First-principles data

Formula; Space group; Case; Theory; Remark; Maximum dynamically screened moment of a d shell in the paramagnetic state [μ_B]; Maximum instantaneous local moment of a d shell [μ_B]
Fe8 Ni1 Pd1 Pt2; C2/m; -; PBEsol+DMFT; -; 2.097; 2.549
Mn2 Pt3 Ti1; Cmmm; (010) facet, 5.9 Å film; PBEsol+DMFT; not the ground state; 4.101; 4.170